First-principles data

| Compound | Case | Method | Remark | Result |
|---|---|---|---|---|
| OH-terminated amorphous SiO2 (4.1 OH nm⁻²) | reaction Ru(tmm)(CO)3 → Ru(tmm)(CO)2* + CO (Ru(tmm)(CO)3 = tricarbonyl(trimethylenemethane)ruthenium) at a full inhibitor layer of 2,2,6,6-tetramethyl-3,5-heptanedione (enol) (bound by Hthd + OH* → C11H19O2* + H2O; 1.4 per nm²), less one molecule per cell,, 1.45 nm² cell, gas at 10 Pa | transition-state theory on optB88-vdW//r2SCAN+rVV10 | not checked against measurements; from a constrained structure, not a true saddle; one patch of a glass that a learned potential made; the constraint may raise the top; the slab has a lower form; with estimated vibrations | log10(k/s⁻¹) from the adsorbed state at 250 °C -9.8 |
| pristine Mo(110) | reaction MoCl5 → MoCl5* (between the inhibitors) at a full inhibitor layer of butanal (bound by butanal → C4H7O* + ½ H2; 5.9 per nm²), less one molecule per cell,, 1.54 nm² cell, gas at 10 Pa | transition-state theory on optB88-vdW//r2SCAN+rVV10 | not checked against measurements; each molecule is taken to wait as the bound ion; from a constrained structure, not a true saddle; the adsorbed precursor is ionized, so this holds only at about one per cell; the inhibitors move aside, over an unknown barrier; the top may be a constrained point on the way into the layer; with estimated vibrations | log10(k/s⁻¹) from the adsorbed state at 400 °C 9.5 |
| bare Ru(0001) | reaction [C5H6O2]H* + Ru(dmpd)2 → [C5H6O2]Ru(dmpd)* + Hdmpd (Ru(dmpd)2 = bis(2,4-dimethylpentadienyl)ruthenium) at a full inhibitor layer of acetylacetone (enol) (bound by Hacac → C5H7O2* + ½ H2; 2.5 per nm²), 1.57 nm² cell, gas at 10 Pa | transition-state theory on rev-vdW-DF2//r2SCAN+rVV10 | not checked against measurements; with estimated vibrations | log10(k/s⁻¹) from the adsorbed state at 250 °C -5.2 |
| OH-terminated amorphous Al2O3 (7.2 OH nm⁻²) | reaction Hf(OiPr)4 → Hf(OiPr)3* + OiPr* (Hf(OiPr)4 = tetraisopropoxohafnium), 2.22 nm² cell, gas at 10 Pa | transition-state theory on HSE06-D3(BJ)//r2SCAN+rVV10 | r2SCAN+rVV10 missed its lab check on sticking probabilities; a higher saddle may lie on the way; an unconfirmed saddle; includes a surface proton's move; one patch of a glass that a learned potential made; other bonds change too; the saddle may be that of another motion; the slab has a lower form; with estimated vibrations | log10(k/s⁻¹) from the adsorbed state at 250 °C 11.4 |
| clean TiN(100) surface | reaction [C2F3O2]* + Ru(EtCp)2 → EtCp* + [C2F3O2]Ru(EtCp)* (Ru(EtCp)2 = bis(ethylcyclopentadienyl)ruthenium) at a full inhibitor layer of CF3COOH (bound by CF3COOH → C2O2F3* + ½ H2; 5.6 per nm²), 1.78 nm² cell, gas at 10 Pa | transition-state theory on optB88-vdW//r2SCAN+rVV10 | not checked against measurements; from a constrained structure, not a true saddle; with estimated vibrations | log10(k/s⁻¹) from the adsorbed state at 250 °C -61.3 |
| clean NiAl(110) surface | reaction Hf(NMe2)4 → Hf(NMe2)3* + NMe2* (Hf(NMe2)4 = tetrakis(dimethylamido)hafnium) at a full inhibitor layer of aniline (bound by aniline → C6H6N* + ½ H2; 4.3 per nm²), less one molecule per cell,, 0.92 nm² cell, gas at 10 Pa | transition-state theory on optB88-vdW//r2SCAN+rVV10 | not checked against measurements; a structure isn't fully relaxed; a surface atom is drawn up, over an unknown barrier; crowded by its periodic images; from a constrained structure, not a true saddle; with estimated vibrations | log10(k/s⁻¹) from the adsorbed state at 250 °C -16.8 |
| amorphous MoO3 with 4.1 OH per nm² (a model of molybdenum's native oxide) | reaction Hf(NMe2)4 → Hf(NMe2)3* + NMe2* (Hf(NMe2)4 = tetrakis(dimethylamido)hafnium) at a full inhibitor layer of ethanol (bound by EtOH + OH* → C2H5O* + H2O; 3.4 per nm²), less one molecule per cell,, 1.46 nm² cell, gas at 10 Pa | transition-state theory on HSE06-D3(BJ)//r2SCAN+rVV10 | not checked against measurements; a structure isn't fully relaxed; from a constrained structure, not a true saddle; one patch of a glass that a learned potential made; with estimated vibrations | log10(k/s⁻¹) from the adsorbed state at 250 °C 3.5 |
| OH-terminated amorphous HfO2 (6.7 OH nm⁻²) | reaction O-H* + Ru(tmm)(CO)3 → O-Ru(CO)3(tmm·H)* (Ru(tmm)(CO)3 = tricarbonyl(trimethylenemethane)ruthenium) at a full inhibitor layer of butanethiol (bound by BuSH + OH* → C4H9S* + H2O; 3.3 per nm²), 1.19 nm² cell, gas at 10 Pa | transition-state theory on rev-vdW-DF2//r2SCAN+rVV10 | not checked against measurements; from a constrained structure, not a true saddle; one patch of a glass that a learned potential made; the true top may be higher; with estimated vibrations | log10(k/s⁻¹) from the adsorbed state at 250 °C -12.1 |
| bare C54-TiSi2(001) | reaction Ru(tmm)(CO)3 → Ru(tmm)(CO)2* + CO* (Ru(tmm)(CO)3 = tricarbonyl(trimethylenemethane)ruthenium) at a full inhibitor layer of acetylacetone (enol) (bound by Hacac → C5H7O2* + H*; 2.6 per nm²), 1.57 nm² cell, gas at 10 Pa | transition-state theory on optB88-vdW//r2SCAN+rVV10 | not checked against measurements; a higher saddle may lie on the way; from a constrained structure, not a true saddle; the inhibitors move aside, over an unknown barrier; the slab has a lower form; with estimated vibrations | log10(k/s⁻¹) from the adsorbed state at 250 °C -13.4 |
| pristine Cu(111) | reaction iPrOH → C3H7O* + H* (by C-H scission; iPrOH = isopropanol), 0.88 nm² cell, gas at 10 Pa | transition-state theory on rev-vdW-DF2//r2SCAN+rVV10 | this method missed its lab check on sticking probabilities; a structure isn't fully relaxed; with estimated vibrations | log10(k/s⁻¹) from the adsorbed state at 250 °C 1.5 |
| a-Si3N4 with 4.3 NH2/nm² and 4.3 NH/nm² | reaction Zr(NMe2)4 → ZrC8H24N4* (in which the surface's N-Si bond parts; Zr(NMe2)4 = tetrakis(dimethylamido)zirconium), 1.16 nm² cell, gas at 10 Pa | transition-state theory on HSE06-D3(BJ)//r2SCAN+rVV10 | r2SCAN+rVV10 missed its lab check on sticking probabilities; its edge-sharing tetrahedra may be unusually reactive; one patch of a glass that a learned potential made; the slab has a lower form; with estimated vibrations | log10(k/s⁻¹) from the adsorbed state at 250 °C -2.0 |
| pristine W(110) | reaction [CH2O]* + Mo(cht)(CO)3 → [CH2O]Mo(cht)(CO)2* + CO (Mo(cht)(CO)3 = tricarbonyl(cycloheptatriene)molybdenum) at a full inhibitor layer of trimethoxy(propyl)silane (bound by Si(nPr)(OMe)3 → SiC5H13O2* + CH2O* + ½ H2; 2.0 per nm²), 1.48 nm² cell, gas at 10 Pa | transition-state theory on optB88-vdW//r2SCAN+rVV10 | not checked against measurements; from a constrained structure, not a true saddle; the constraint may raise the top; with estimated vibrations | log10(k/s⁻¹) from the adsorbed state at 250 °C -10.4 |
| OH-terminated amorphous Ta2O5 (4.7 OH nm⁻²) | reaction O-[C3H9Si]* + Ru(EtCp)2 → O-Ru(EtCp)* + [C3H9Si]EtCp (Ru(EtCp)2 = bis(ethylcyclopentadienyl)ruthenium) at a full inhibitor layer of (dimethylamino)trimethylsilane (bound by SiMe3(NMe2) + H* → SiC3H9* + C2H7N; 3.9 per nm²), less one molecule per cell,, 1.27 nm² cell, gas at 10 Pa | transition-state theory on ωB97M-V//r2SCAN+rVV10 | not checked against measurements; a higher saddle may lie on the way; crowded by its periodic images; from a constrained structure, not a true saddle; one patch of a glass that a learned potential made; the slab has a lower form; with estimated vibrations | log10(k/s⁻¹) from the adsorbed state at 250 °C -17.6 |
| pristine Co(0001) | reaction Mo(C6H6)2 → Mo(C6H6)* + C6H6*, 0.84 nm² cell, gas at 10 Pa | transition-state theory on rev-vdW-DF2//r2SCAN+rVV10 | this method missed its lab check on sticking probabilities; a higher saddle may lie on the way; crowded by its periodic images; the adsorbed molecule has a nearly broken bond; the saddle covers only part of the step; with estimated vibrations | log10(k/s⁻¹) from the adsorbed state at 250 °C 2.4 |
| model ruthenium native oxide, disordered RuO2 on Ru(0001), OH density 3.8 per nm² | reaction O-[C3H9Si]* + MoCl5 → O-MoCl4* + [C3H9Si]Cl at a full inhibitor layer of (dimethylamino)trimethylsilane (bound by SiMe3(NMe2) + H* → SiC3H9* + C2H7N; 2.5 per nm²), less one molecule per cell,, 1.57 nm² cell, gas at 10 Pa | transition-state theory on optB88-vdW//r2SCAN+rVV10 | not checked against measurements; a surface atom is drawn up, over an unknown barrier; an unconfirmed saddle; its electronic state is in doubt; one patch of a glass that a learned potential made; other bonds change too; with estimated vibrations | log10(k/s⁻¹) from the adsorbed state at 400 °C -5.0 |
| Cu2O(100) with a bridging OH density of 5.6 nm⁻², as a model of the native oxide on Cu | reaction [C4H9O3P]H* + Ru(EtCp)2 → [C4H9O3P]Ru(EtCp)* + EtCpH (Ru(EtCp)2 = bis(ethylcyclopentadienyl)ruthenium) at a full inhibitor layer of butylphosphonic acid (bound by BuPO3H2 + OH* → PC4H10O3* + H2O; 5.6 per nm²), less one molecule per cell,, 1.43 nm² cell, gas at 10 Pa | transition-state theory on rev-vdW-DF2//r2SCAN+rVV10 | not checked against measurements; from a constrained structure, not a true saddle; the reference layer relaxed to a lower form; with estimated vibrations | log10(k/s⁻¹) from the adsorbed state at 250 °C -36.0 |